Calculated properties

Task: estimate the PBEsol result for a V_Si⁰ center (14-fold site) in Ti3TaGe2Si6 in C222 (24 atoms per supercell, pure elements as reference).
Answer: E_f 2.69 eV

Task: estimate the PBEsol result for a P_N center in Co3GaN in R-3m (1 out of 7).
Answer: electronic DOS in a window of about ±0.4 eV centered on the Fermi energy 0.954 states/eV per atom, total spin magnetic moment of the cell 0.000 Bohr magnetons, maximum local spin moment 0.000 Bohr magnetons and spin polarization near the Fermi level -0.44 %

Q: What does r2SCAN give for the (10-10) Ni2Si surface in P-62m (16.6 Å thin film)?
A: The work function is 4.99 eV.
Experimentally, Ni2Si (Pnma) has a work function of 4.94 eV.

Task: estimate the r2SCAN+SOC result for a Ge_Ga center in rock-salt GaTe (1 out of 27) (remark: doubtful).
Answer: electronic DOS in a window of about ±0.4 eV centered on the Fermi energy 0.460 states/eV per atom

Q: What does HSE06 give for the (110) BaCa2Sn surface in Cmcm (9.5 Å thin film)?
A: The work function is 3.23 eV.

Task: estimate the HSE06 result for corundum-type In2O3 in R-3c.
Answer: cell length a 5.492 Å, c-axis lattice parameter 14.56 Å, mass per unit volume 7.270 g/cm3, average nearest-neighbor distance 2.125 Å and closest atom–atom distance 2.125 Å
As measured, In2O3 (R-3c) has a = 5.487, c = 14.51 Å (α, corundum) and a density of 7.311 g/cm³ (hexagonal).

Task: estimate the PBEsol result for a neutral H interstitial in CdHgZn4S6 in P3m1 (36-atom cell, from the pure elements).
Answer: E_f 1.98 eV

Q: What does TASK give for MgLaPt4Al2 in R-3m?
A: The electronic DOS in a window of about ±0.2 eV centered on the Fermi energy is 0.328 states/eV per atom.

Q: What does HSE12 give for the (001) surface of Sn2HgBi2 in P-1 (5.7 Å film) (remark: doubtful: it includes the strain energy of another functional's geometry)?
A: The surface energy per unit area is 0.55 J m⁻².

Q: What does HSE06+BSE give for SrNb2O6 in P-31m?
A: The binding energy Eb of the lowest-energy direct exciton is 1.013 eV, the photon energy of the first optically allowed exciton resonance is 4.437 eV and the 589 nm refractive index with excitonic contributions included is 2.207.

Q: What does PBEsol give for a (11-20) slab of CoPt2Ni2Si4 (~8 Å thick, outermost Co replaced by Mo)?
A: The average nearest-neighbor distance is 2.291 Å, the thickness t measured between outermost atomic centres is 6.065 Å and the minimum distance d_min from a substitution site to any atom in the rest of the slab is 2.423 Å.

Task: estimate the r2SCAN result for a V_O⁰ center (next to 2 Ta) in K3Ta2PbO9 in P-3m1 (simulation box of 30 atoms).
Answer: electronic DOS in a window of about ±0.4 eV centered on the Fermi energy 0.000 states/eV per atom

Q: What does AM05 give for a Mg_Al center in CsCl-type IrAl (1 out of 16)?
A: The electronic DOS in a window of about ±0.4 eV centered on the Fermi energy is 0.229 states/eV per atom.

Q: What does r2SCAN give for a V_Mg⁰ center (next to 3 Ga, 1 Mg and 12 Zn) in Mg3Zn8Ga in Cm (36 atoms per supercell, pure elements as reference)?
A: The E_f is 0.90 eV.

Task: estimate the PBEsol result for WAl3 in Fmmm.
Answer: electronic DOS in a window of about ±0.4 eV centered on the Fermi energy 0.650 states/eV per atom

Q: What does r2SCAN give for a Cd_Mg⁰ center (next to 1 S and 3 Te) in ordered Mg0.4Cd0.6S0.8Te0.2 in R3m (simulation box of 40 atoms)?
A: The average displacement of first-nearest-neighbor atoms away from the defect site is 0.063 Å and the maximum atomic displacement in the host lattice is 0.068 Å.

Q: What does PBEsol give for a P_O center in LaGaOS2 in Pbcm (1 out of 8)?
A: The total spin magnetic moment of the cell is 1 Bohr magnetons and the maximum local spin moment is 0.260 Bohr magnetons.

Q: What does r2SCAN give for a neutral Mo vacancy (site 2 of 4) in TiMo7 in P2/m (32-atom cell)?
A: The average displacement of first-nearest-neighbor atoms away from the defect site is -0.020 Å and the maximum atomic displacement in the host lattice is 0.039 Å.

Q: What does HSE12 give for Ca substituting for Ga (4-fold site) in β-Ga2O3 in C2/m (1 in 12)?
A: The theoretical widest gap in the density of states around EF is 2.331 eV, the theoretical electronic gap between occupied and empty levels is 2.231 eV, the total spin magnetic moment of the cell is 1 Bohr magnetons and the maximum local spin moment is 0.761 Bohr magnetons.
Experiment gives undoped Ga2O3 (C2/m) a band gap of 4.8 eV.

Task: estimate the PBEsol result for a neutral Sn vacancy (5-fold site) in Sr2Cu4GaSn3 in P-4m2 (30-atom cell).
Answer: electronic DOS in a window of about ±0.4 eV centered on the Fermi energy 0.458 states/eV per atom

Task: estimate the M05-2X result for P substituting for Al in α-Al2O3 in R-3c (1 in 16).
Answer: theoretical widest gap in the density of states around EF 8.221 eV and theoretical electronic gap between occupied and empty levels 8.221 eV
In experiments on undoped Al2O3 (sapphire, R-3c), the band gap is 9.0 eV (300 K).

Q: What does r2SCAN+D3(BJ) give for the (10-11) Y4SeS2 surface in R-3m (6.6 Å thin film)?
A: The surface energy per unit area is 1.32 J m⁻².

Task: estimate the AM05 result for a Xe_i⁰ center in LiCa2NSe in P4/mmm (40 atoms per supercell, pure elements as reference) (remark: doubtful: it includes the strain energy of another functional's geometry).
Answer: E_f 5.99 eV

Q: What does PET-OMAD-S (machine-learned potential) give for a V_Zr⁰ center (site 3 of 3) in HfZr2N3 in P-6m2 (48 atoms per supercell, pure elements as reference)?
A: The E_f is 4.76 eV.

Q: What does PBEsol+DMFT give for Y2NbFeSi2 in P-4m2?
A: The long-time d-shell moment in the paramagnet (maximum over sites) is 1.441 Bohr magnetons and the maximum instantaneous local moment of a d shell is 2.203 Bohr magnetons.

Q: What does r2SCAN-L give for an Ar_i⁰ center in Ba4Cu3O6Se in Im-3m (28 atoms per supercell, pure elements as reference) (remark: doubtful: it includes the strain energy of another functional's geometry)?
A: The E_f is 4.12 eV.

Q: What does r2SCAN give for a Cr_Ru center in PdRuF6 in R-3 (1 out of 4)?
A: The cell length a is 5.023 Å, the c-axis lattice parameter is 14.14 Å, the average distance from the dopant site to its 6 nearest neighbors is 1.881 Å and the volume change per atom is -0.625 %.

Q: What does mBJ give for a Si_N center in MgHfN2 in R-3m (1 out of 14)?
A: The total spin magnetic moment of the cell is 1 Bohr magnetons and the maximum local spin moment is 0.244 Bohr magnetons.

Task: estimate the HSE06 result for the (100) BaAgGaGe2 surface in I-4m2 (9.2 Å thin film).
Answer: theoretical energy band gap 0.00 eV

Q: What does MACE-MPA-0+D3(BJ) (machine-learned potential) give for Nb substituting for Sb (3-fold site) in Sb2AsS2 in C2/m (1 in 12)?
A: The energy of substitution is -0.02 eV.

Task: estimate the AM05 result for the (110) LaScZn2 surface in P4/mmm (4.9 Å thin film).
Answer: work function 2.47 eV

Task: estimate the r2SCAN+SOC result for Ta6RhPt5 in Immm.
Answer: electronic DOS in a window of about ±0.4 eV centered on the Fermi energy 0.544 states/eV per atom